DFT results

With r2SCAN, we obtain for Ba3Pd2Ag7 in R-3m an ε1 at 633 nm of -5.1 and a dielectric loss factor ε″ at 633 nm wavelength of 11.